compound & symmetry & case & method & largest local magnetic moment (spin contribution) [μ_B] \\
\hline
ZnMn$_4$Se$_2$Te$_3$ & I$\bar{4}$m2 & - & DFT-HSE06 & 4.550 \\
C$_{14}$H$_{16}$Cu$_2$N$_8$S$_4$ & P$\bar{1}$ & at 1 GPa & HSE06+D3(BJ) & 0.592 \\